formula  space group  functional  net magnetic moment μ [μB/atom]
Co2KN2  #140  LDA  0.00
manganese nickel nitride antiperovskite  -  r²SCAN  0.00
Ga2Ta3Hf  #42  r²SCAN  0.00
silicon monoselenide  #53  r2SCAN+rVV10  0.00